At the MS0 level, cubic BaLu2O4 (#227) shows a ΔEf of -3.5 eV atom⁻¹.

At the PBEsol level, Au2In2SeS3 (Cm) shows a ΔEf of -0.3 eV atom⁻¹.

At the OFR2 level, cubic MgYPdCu (#216) shows a ΔEf of -0.5 eV atom⁻¹.

At the HSE06 level, tetragonal IrWO5 (#107) (remark: doubtful) shows a ΔEf of -1.1 eV atom⁻¹.

According to LAK, orthorhombic TiSi2C3 (#25) (remark: doubtful: it includes the strain energy of another functional's geometry) has a ΔEf of -0.2 eV atom⁻¹.

According to rev-vdW-DF2, tetragonal Nb4MoAl (#123) (remark: doubtful: it includes the strain energy of another functional's geometry) has a ΔEf of -0.1 eV atom⁻¹.

At the HSE06 level, tetragonal SrAg2O2 (#141) shows a ΔEf of -1.1 eV atom⁻¹.

At the AM05 level, rhombohedral CsNaPdH2 (#160) shows a ΔEf of -0.2 eV atom⁻¹.

According to PBEsol, tetragonal VNi6Sn (#123) has a ΔEf of -0.2 eV atom⁻¹.

At the LDA level, BaGeN (R-3m) shows a ΔEf of -0.1 eV atom⁻¹.

At the GAM level, trigonal ordered Hg0.25Zn0.75S0.25Te0.75 (#156) shows a ΔEf of -0.2 eV atom⁻¹.

At the SOGGA level, monoclinic ordered BaO4I1.5Br0.5 (#5) (remark: doubtful: it includes the strain energy of another functional's geometry) shows a ΔEf of -1.1 eV atom⁻¹.

At the LDA level, tetragonal BaYSb (#129) (remark: doubtful: it includes the strain energy of another functional's geometry) shows a ΔEf of -0.8 eV atom⁻¹.

At the BLYP level, orthorhombic ScFeO3 (#38) (remark: not the ground state; doubtful: it includes the strain energy of another functional's geometry) shows a ΔEf of -2.6 eV atom⁻¹.

At the PET-OMat-S (machine-learned potential) level, tetragonal HfTiMoZn (#99) shows a ΔEf of -0.2 eV atom⁻¹.

At the r2SCAN+SOC level, tetragonal PdPtAgZn (#139) shows a ΔEf of -0.3 eV atom⁻¹.